r2SCAN+D3(BJ)-ATM gives Hf_Ca (next to 3 Ba, 1 Ca and 4 Sr) in Ba2Sr2Ca3 [R-3m] (1 out of 12) a substitution energy of 2.52 eV. r2SCAN+rVV10 predicts that Rb2K2Mg4Bi3Sb [I4mm] has an electron effective mass of 0.11 m_e. r2SCAN predicts that ScTa5Nb10C8 [Cm] (large pair separation) has a density of states within about 0.4 eV of the Fermi level of 0.435 states/eV per atom. r2SCAN+D3(BJ) gives the Al2CS(110) surface [I-42d] (10.6 Å thick) an electron affinity of 3.62 eV.